Simulation summary

formula, case, theory, computed band gap [eV]
IrB, "(100) thin film, ≈8 Å thick, Ir → Co substitution at the outermost Ir sites", hybrid DFT (HSE06), 0.0